formula  functional  remark  result
tetragonal AlGaAs₂(001) [zincblende (100)]/tetragonal BaMoO₄(001)  r²SCAN+rVV10  -  separation work 0.766 J/m2; shortest distance across the interface 2.10 Å; interface dipole Δ 1.61 eV
orthorhombic GeS(001) covered by cubic Ag(111), fit 3  r²SCAN+rVV10 with HSE06 band edges  this method failed a lab check: a barrier's change between two metals on one substrate  φBn 0.762 eV; φBp 0.927 eV
In(101)/single-layer MoSi₂N₄  r²SCAN+rVV10 with HSE06 band edges  this method failed a lab check: a barrier's change between two contacts, against spectra  φBn 0.190 eV; φBp 2.19 eV
P63mc Ru7B3(0001) on Fm-3m CaF2(111)  r²SCAN+rVV10 with HSE06 band edges  this method failed a lab check: a barrier's change between two metals on one substrate  φBn 3.61 eV; φBp 5.88 eV
Cmcm ZrSi2(010) on Immm Li2PdO2(001), fit 2  r²SCAN+rVV10 with HSE06 band edges  this method failed a lab check: a barrier's change between two metals on one substrate  φBn 1.03 eV; φBp 2.21 eV
rhombohedral MgCN₂(01-12) deposited on orthorhombic Ca₂SiO₄(100)  r²SCAN+rVV10 with HSE06 band edges  -  ΔEv (MgCN₂ relative to Ca₂SiO₄) 1.60 eV; ΔEc (MgCN₂ relative to Ca₂SiO₄) 0.700 eV
orthorhombic SnS(100)/cubic BaSnO₃(110)  r²SCAN+rVV10  -  separation work 0.718 J/m2; shortest distance across the interface 2.01 Å; interface dipole Δ -0.608 eV
F-43m GaN(110) on Pnma YF3(010)  r²SCAN+rVV10 with HSE06 band edges  -  ΔEv (GaN relative to YF₃) 4.59 eV; ΔEc (GaN relative to YF₃) -2.72 eV